First-principles data

Y4Mg3Tl (R-3m) was studied in r2SCAN, where its mass that the first step takes up as H2 equals 0.32 %.
Sc3Ni3Ga (Cmcm) was studied in r2SCAN, where its mass that the first step takes up as H2 equals 0.53 %.